Calculations on monoclinic yttrium tin fluoride YSnF7 [P21] with r2SCAN yield a strongest infrared line of 563 cm-1, a strongest infrared line's intensity of 374 km/mol, a total infrared intensity of 2582 km/mol and a highest polar longitudinal frequency of 646 cm-1.
With r²SCAN+rVV10 and r²SCAN, we obtain for ThNI [P4/nmm] a strongest infrared line of 365 cm-1, a strongest infrared line's intensity of 3008 km/mol, a total infrared intensity of 3555 km/mol and a highest polar longitudinal frequency of 619 cm-1.
With r2SCAN, we obtain for orthorhombic cesium indium fluoride CsIn3F10 [Pmma] a strongest infrared line of 515 cm-1, a strongest infrared line's intensity of 460 km/mol, a total infrared intensity of 3207 km/mol and a highest polar longitudinal frequency of 591 cm-1.
Calculations on V2O3F [Cmcm] with r²SCAN+U and HSE06 yield a strongest infrared line of 728 cm-1, a strongest infrared line's intensity of 1600 km/mol, a total infrared intensity of 6236 km/mol and a highest polar longitudinal frequency of 917 cm-1.
Calculations on tetragonal ZnBa2Te2F2 [P-4m2] with r²SCAN+rVV10 and r²SCAN yield a strongest infrared line of 207 cm-1, a strongest infrared line's intensity of 601 km/mol, a total infrared intensity of 1813 km/mol and a highest polar longitudinal frequency of 331 cm-1.
Calculations on orthorhombic lithium orthoniobate (Li3NbO4) [Pmn21] with r2SCAN yield a strongest infrared line of 711 cm-1, a strongest infrared line's intensity of 899 km/mol, a total infrared intensity of 4819 km/mol and a highest polar longitudinal frequency of 867 cm-1.
Calculations on trigonal cadmium zinc sulfide CdZnS2 [P3m1] with r2SCAN yield a strongest infrared line of 234 cm-1, a strongest infrared line's intensity of 554 km/mol, a total infrared intensity of 1099 km/mol and a highest polar longitudinal frequency of 340 cm-1.
With r2SCAN, we obtain for triclinic Ca4GeN4 [P-1] a strongest infrared line of 400 cm-1, a strongest infrared line's intensity of 1091 km/mol, a total infrared intensity of 9357 km/mol and a highest polar longitudinal frequency of 692 cm-1.